Computed values

Compound & Space group & Case & Theory & Remark & Result \\
\hline
zinc telluride & No. 181 & W substituting for Zn (WZn), sublattice concentration 1/12 & DFT (PBEsol) & doubtful: the moment doesn't fit the electron count, so bands are partly filled on this k-mesh & total spin magnetic moment of the cell 3.111 μ_B; largest single-site spin moment (m_max) 1.950 μ_B \\
pyrite-type SiN2 & - & Cd substituting for Si (CdSi), sublattice concentration 1/16 & r²SCAN+rVV10 & - & total spin magnetic moment of the cell 2 μ_B; largest single-site spin moment (m_max) 0.249 μ_B \\
Y4S3O4 & No. 38 & As substituting for O (AsO) (site 2 of 3), sublattice concentration 1/12 & DFT (PBEsol) & doubtful & total spin magnetic moment of the cell 0.111 μ_B; largest single-site spin moment (m_max) 0.044 μ_B \\
4H-SnS2 & P63mc & Cr substituting for Sn, 1 in 8 & HSE06 hybrid DFT & doubtful & total spin magnetic moment of the cell 2 μ_B \\